Simulation summary

We ran GGA-PBE on MgHf2N2Se2 (R-3m) and found that its volume is 16.5 Å3/atom.